hafnon (hafnium silicate), pair made of interstitial H and a substitutional F impurity at the O site, +1 charge state, S = 1/2, symmetry close to C1 by HSE (remark: this charge is never the stable one) → sum of F atomic spin populations 0.06 electrons, sum of H atomic spin populations 0.63 electrons, sum of Hf atomic spin populations 0.01 electrons, sum of O atomic spin populations 0.29 electrons, sum of Si atomic spin populations 0.01 electrons